First-principles data

r2SCAN run on δ′-niobium nitride (P6₃/mmc), dilute limit of Ag doping finished: heat of solution of Ag on Nb's site = 3.29 eV, heat of solution of Ag on Nb's site at saturation = 3.29 eV, change of volume by one atom of Ag on Nb's site = 3.0 Å³, binding energy of Ag on Nb's site with a vacancy = 0.26 eV